Calculated properties

Formula	Space group	Method	Result
Cr2Pt9Sb	P4/mmm	r2SCAN meta-GGA	resistivity times mean free path along worst axis 19.4 ×10⁻¹⁶ Ω m²; spin polarisation of current 24 %
La₂PtSi	Amm2, no. 38	r2SCAN meta-GGA	resistivity times mean free path along worst axis 45.5 ×10⁻¹⁶ Ω m²
RbH₃P₂O₆	P1̄, no. 2	r2SCAN meta-GGA	elastic constant (C11) 41.2 GPa; elastic constant (C12) 11.9 GPa; elastic constant (C13) 16.2 GPa; elastic constant (C22) 37.1 GPa; elastic constant (C23) 14.3 GPa; elastic constant (C33) 30.1 GPa
CuCrAsO₆	P4₂nm, no. 102	r2SCAN+U	energy above hull 51 meV/atom; density 5.64 g/cm³